| Formula | System | Method | Remark | log10 of the forward rate coefficient in s⁻¹ at 200 °C | log10 of the forward rate coefficient in s⁻¹ at 300 °C | log10 of the forward rate coefficient in s⁻¹ at 400 °C | log10 of the reverse rate constant in s⁻¹ at 300 °C, per site at unit coverages |
|---|---|---|---|---|---|---|---|
| elementary step Al(CH₃)* → Al* + CH₃* on the (110) surface of molybdenum | - | harmonic transition-state theory on rev-vdW-DF2 | this method missed its lab check on barriers; the saddle is mainly another motion than the bond's breaking | 4.5 | 5.7 | 6.5 | 6.1 |
| reaction Ru(cyclo[CH2CHCHCHCHCH])(PhEt)* → Ru(PhEt)* + cyclo[CH2CHCHCHCHCH]* on Ru(0001) | PhEt: ethylbenzene | harmonic transition-state theory on rev-vdW-DF2 | this method missed its lab check on barriers; the saddle has no imaginary mode on a rigid slab; the barrier may be far too high, as the path may not begin at the reactant's lowest pose; DFT didn't follow the whole path | 2.0 | 3.9 | 5.3 | -3.0 |